DFT results

RhCu5 in R32, neutral Cu vacancy (next to 10 Cu and 2 Rh), 24-atom cell, Cu-rich by SevenNet-0 (machine-learned potential) => energy of formation 1.1 eV
ordered Zr0.5Ti0.5Se2 in C2/m, neutral selenium vacancy defect (next to 2 Ti and 1 Zr), 36-atom host supercell, chemical potentials taken from the elemental phases by r2SCAN+D3(BJ) => energy of formation 2.3 eV
ScNiGa5 in P4/mmm, neutral gallium antisite on the nickel site, 28-atom host supercell, chemical potentials taken from the elemental phases by DFT-PBEsol => energy of formation 2.5 eV
TiCrIr6 in P4/mmm, neutral Ti vacancy, 32-atom cell, from the pure elements by DFT-PBEsol => energy of formation 4.8 eV
ordered MgHf0.5Ti1.5O5 in Cm, neutral oxygen vacancy defect (site 4 of 10), 48-atom host supercell, chemical potentials taken from the elemental phases by MACE-MPA-0 (machine-learned potential) => energy of formation 5.7 eV
FeIr4Al3 in P4/mmm, neutral Ir vacancy, 32-atom cell, from the pure elements by r2SCAN+rVV10 => energy of formation 1.2 eV
CaMgGe in P31m, neutral magnesium vacancy defect, 27-atom host supercell, chemical potentials taken from the elemental phases by DFT (LDA) (remark: doubtful: it includes the strain energy of another functional's geometry) => energy of formation 1.8 eV
HfZr5N6 in P-6m2, neutral zirconium antisite on the hafnium site, 48-atom host supercell, chemical potentials taken from the elemental phases by DFT-HSE06 (remark: doubtful: it includes the strain energy of another functional's geometry) => energy of formation -0.1 eV
ordered W0.25Mo0.75S0.25Te1.75 in Cm, neutral tellurium vacancy defect (site 1 of 7), 24-atom host supercell, chemical potentials taken from the elemental phases by DFT (LDA) (remark: doubtful: it includes the strain energy of another functional's geometry) => energy of formation 3.0 eV
Mg2Ag5Cu in Pbam, neutral native magnesium interstitial, 32-atom host supercell, chemical potentials taken from the elemental phases by DFT-PBEsol (remark: doubtful: a label or description may not fit the structure that was computed) => energy of formation 1.8 eV
YPd5Ga in P4/mmm, neutral native gallium interstitial, 28-atom host supercell, chemical potentials taken from the elemental phases by optB88-vdW (remark: doubtful: it includes the strain energy of another functional's geometry) => energy of formation -1.4 eV
MgCd5S2Te4 in P1, neutral H interstitial, 24-atom cell, from the pure elements by PET-MAD-S 1.6 (machine-learned potential) => energy of formation 1.4 eV
LuAlO3 in Imma, neutral Li interstitial, 40-atom cell, from the pure elements by MACE-MPA-0 (machine-learned potential) => energy of formation 2.9 eV
HfCo2Ga in Fm-3m, neutral cobalt antisite on the gallium site, 32-atom host supercell, chemical potentials taken from the elemental phases by DFT-r2SCAN => energy of formation 1.3 eV
ordered Sn0.8Ge0.2Te in C2/m, neutral tin vacancy defect (site 2 of 2), 30-atom host supercell, chemical potentials taken from the elemental phases by DFT-r2SCAN (remark: doubtful) => energy of formation 0.2 eV
BaBAsO5 in P3121, neutral oxygen vacancy defect (next to 1 As), 24-atom host supercell, chemical potentials taken from the elemental phases by DFT-HSE06 => energy of formation 2.1 eV
ScZr9In2 in P4/mmm, neutral Zr-on-In antisite, 24-atom cell, from the pure elements by MS0 (remark: doubtful: it includes the strain energy of another functional's geometry) => energy of formation 1.8 eV
CaCu2Al in P63/mmc, neutral copper antisite on the aluminum site, 32-atom host supercell, chemical potentials taken from the elemental phases by SevenNet-l3i5 (machine-learned potential) => energy of formation 0.6 eV
NiSn2 in Fm-3m, neutral tin vacancy defect, in the nickel-rich limit, using a cell of 24 atoms by r2SCAN+rVV10 (remark: doubtful) => energy of formation 1.0 eV
ZrNi4Ga in F-43m, neutral zirconium antisite on the nickel site, 24-atom host supercell, chemical potentials taken from the elemental phases by r2SCAN-L => energy of formation 1.3 eV
portlandite CaH2O2, neutral hydrogen vacancy defect, 45-atom host supercell, chemical potentials taken from the elemental phases by optB88-vdW (remark: doubtful: it includes the strain energy of another functional's geometry) => energy of formation 3.0 eV
Mg6GaO8 in Fm-3m, neutral magnesium vacancy defect, 30-atom host supercell, chemical potentials taken from the elemental phases by DFT-PBEsol => energy of formation 8.9 eV
U2AsN2 in P-3m1, neutral arsenic vacancy defect, 30-atom host supercell, chemical potentials taken from the elemental phases by DFT-PBEsol => energy of formation 3.4 eV
MgPd2Au5 in Pbam, neutral gold antisite on the palladium site, 32-atom host supercell, chemical potentials taken from the elemental phases by AM05 (remark: doubtful: it includes the strain energy of another functional's geometry) => energy of formation 0.3 eV
Ga6N4PAs in P3m1, neutral N vacancy (site 2 of 4), 36-atom cell, from the pure elements by DFT-PBEsol => energy of formation 3.3 eV
HfZr3N2 in P-3m1, neutral N vacancy (next to 2 Hf and 4 Zr), 36-atom cell, from the pure elements by DFT-HSE06 (remark: doubtful: it includes the strain energy of another functional's geometry) => energy of formation 3.9 eV
W5Mo7 in P2/m, neutral molybdenum vacancy defect (site 2 of 4), in the tungsten-rich limit, using a cell of 24 atoms by MACE-MPA-0 (machine-learned potential) => energy of formation 3.1 eV
ordered Ge0.6Si0.4 in C2/c, neutral native germanium interstitial, in the germanium-rich limit, using a cell of 50 atoms by DFT-r2SCAN (remark: doubtful) => energy of formation 4.4 eV
MgZr2Al in P4/mmm, neutral aluminum vacancy defect, 36-atom host supercell, chemical potentials taken from the elemental phases by r2SCAN+SOC (remark: doubtful: it includes the strain energy of another functional's geometry) => energy of formation 3.3 eV
TaCo2Al5 in I4/mmm, neutral cobalt vacancy defect, 40-atom host supercell, chemical potentials taken from the elemental phases by DFT-r2SCAN => energy of formation 1.3 eV
Ge6STe5 in P1, neutral lithium interstitial, 24-atom host supercell, chemical potentials taken from the elemental phases by DFT-PBEsol => energy of formation -0.4 eV
Sc3PTe in P-1, neutral oxygen interstitial, 30-atom host supercell, chemical potentials taken from the elemental phases by DFT-PBEsol => energy of formation -5.3 eV